Compound	Symmetry	Method	Result
TiCrRuAl intermetallic	F$\bar{4}$3m, No. 216	r²SCAN shifted to the HSE06 gap	n$_∞$ 5.14; high-frequency dielectric constant 26.4; optical constant n at 589 nm 4.98; photon energy at which the direct absorption coefficient reaches 1 μm⁻¹ 0.69 eV; calculated blueshift of the absorption onset from the bandgap 0.03 eV; photon energy at which the direct absorption coefficient reaches 10 μm⁻¹ 1.38 eV
C$_3$H$_3$LiMnO$_6$	P2$_1$3, No. 198	r²SCAN+U+rVV10	d$_{NN}$(H–C) 1.11 Å; d$_{NN}$(C–O) 1.25 Å; d$_{NN}$(Li–O) 2.04 Å; d$_{NN}$(Mn–O) 2.17 Å
Cs2MgMnCl6	Fm-3m	r²SCAN+U+rVV10 shifted to the HSE06 gap	n$_∞$ 1.76; high-frequency dielectric constant 3.10; optical constant n at 589 nm 1.79; Abbe number 44; photon energy at which the direct absorption coefficient reaches 1 μm⁻¹ 5.67 eV; calculated blueshift of the absorption onset from the bandgap 0.54 eV
Ba$_2$SmReO$_6$ (barium samarium rhenium oxide)	Fm$\bar{3}$m, No. 225	r²SCAN	absolute value of the nuclear quadrupole coupling constant of oxygen 1.01 MHz; highest ν$_{NQR}$(O) 0.303 MHz